Calculated properties

inverse spinel NiFe2O4 (Imma) / r2SCAN+U / magnetisation: 0.32 T; vs experimental value: NiFe2O4 (Fd-3m): saturation magnetisation = 0.335 T